| crystal | space group | theory | result |
|---|---|---|---|
| MgHgS2 | R3m | GW (G₀W₀@r2SCAN) | computed smallest valence-to-conduction band separation at the same k-point 1.93 eV; renormalisation factor Z at the valence-band maximum 0.75; QP renormalization factor Z_CBM 0.79; computed energy gap including spin-orbit interaction 1.90 eV; computed minimum direct band gap with spin-orbit coupling 1.90 eV |
| Ga8Yb3 | Immm | r²SCAN | n(Yb 5d) per atom summed over filled states 1.7; occupied Yb 5d band center relative to the Fermi level -3.57 eV; n(Yb 4f) per atom summed over filled states 13.7; occupied Yb 4f band center relative to the Fermi level -0.32 eV; n(Ga 4s) per atom summed over filled states 0.9; occupied Ga 4s band center relative to the Fermi level -7.04 eV |
| Zr4AsN3 | P6_3/mmc | r²SCAN | bandwidth of hyperbolic dispersion 0.00 eV; avg. Im ε_inter for λ from 800 to 2500 nm 58 |
| In4Rh2LaCa | Amm2 | r²SCAN | imaginary dielectric function ε2 (interband only) at 0.5 eV 48; imaginary dielectric function ε2 (interband only) at 0.75 eV 41; imaginary dielectric function ε2 (interband only) at 1 eV 29; imaginary dielectric function ε2 (interband only) at 1.25 eV 26; imaginary dielectric function ε2 (interband only) at 1.5 eV 17; imaginary dielectric function ε2 (interband only) at 2 eV 16 |
| Tl2Hg2Ba | P4_2/mnm | r²SCAN | plasma frequency 2.75 eV; root-mean-square Fermi velocity 4.54 ×10⁵ m/s; electrical resistivity times electron MFP 32.1 ×10⁻¹⁶ Ω m²; ωp,min 2.36 eV; maximum plasma frequency 3.39 eV; figure of merit ρλ along the optimal transport axis 22.3 ×10⁻¹⁶ Ω m² |
| AuCs6Br3F2 | C2/m | r2SCAN+rVV10 | computed minimum direct band gap with spin-orbit coupling 3.57 eV |
| Al20Ti2Y | Fd-3m | r²SCAN | real part of the dielectric function at 633 nm -17; imaginary part of the relative permittivity at 633 nm 30 |
| RuCs2Br6 | I4/mmm | HSE06 | computed bandgap energy 1.67 eV |